Computed values

PET-OMat-S+D3(BJ) (machine-learned potential) run on tellurium-I, uniaxially strained by -3% along [11̄00] finished: energy relative to the unstrained structure = 0.572 meV atom⁻¹, longitudinal stress in uniaxial tension (+) or compression (−) = -0.165 GPa
GGA-PBEsol run on tetragonal Cd₂ZnS₂Se (space group I4̄m2, tetragonal), (001)-plane biaxial strain: +1%, cell clamped out of plane finished: energy relative to the unstrained structure = 1.488 meV atom⁻¹, average in-plane normal stress (+ tensile, − compressive) = 1.262 GPa